First-principles data

| compound | space group | case | functional | remark | result |
|---|---|---|---|---|---|
| amorphous La2Si2O7 | - | reaction Si-O + H2 → Si-H + H-O of one molecule with one Si-O bond, at one 1.64 Å bond picked for a low product, with the attacked Si bonded to 4 O, and the leaving O to 1 Si and 2 La at angles of 96° and 108° to the bond | PBE0-D3(BJ) on r²SCAN+rVV10 geometries | barely checked against measurements; a learned potential made the glass; other bonds change too; probably about 0.2 eV too low, to judge by coupled cluster on molecules; the search is unsure in glasses with a metal; the highest of 3 saddles; a higher saddle may lie on the way | TS energy (relative to the isolated molecule and bare glass) 1.39 eV |
| surface dissociation step CH₃O* + * → HCHO* + H* on Si/Ti-terminated Ti₅Si₃(0001) | - | - | rev-vdW-DF2 | not checked against measurements; the program warned about an electronic state | ΔE_rxn (species adsorbed separately) -0.69 eV |
| InAl₃P₄ | P-43m, No. 215 | Ca_In defect, an ordered alloy | DD-RSH-CAM | a lower state may be missing; a further charge may be stable; this method missed its lab check | most positive stable charge state 1 e; lowest stable charge state q -1 e |
| regular C-C bond with added S near the interface of SiO₂ on the polar faces of 4H-SiC (model 4) | - | 1.1 Å into the 4H-SiC from interface 1, the Si face, (0001), of 4H-SiC against SiO2 | HISS | one site in one model; one charge is only metastable; the same calculation in HSE06 missed its lab check | -1/-2 trap level above the valence band edge of 4H-SiC 4.04 eV |